First-principles data

At the rev-vdW-DF2 level, N2H4 on Ru(0001) precovered with 1.3 ethylbenzene molecules per nm² (1.59 nm² cell, PhEt: ethylbenzene) shows a shortest N–Ru bond length between adsorbate and surface of 2.19 Å, a N-H bond length of the adsorbed species of 1.03 Å and a d_N–N of the adsorbed species of 1.47 Å.